{"compound": "a single Pt adatom at a B step (with a triangular microfacet) of Au(111)", "method": "r2SCAN+rVV10", "remark": "the adatom is metastable, as it's lower once it enters or rearranges the surface", "first-neighbour Au distance at the step foot [Å]": 2.57, "Bader partial charge at the base of the step [e]": -0.14, "size of the Hirshfeld local spin moment at the step foot [μB]": 0.00}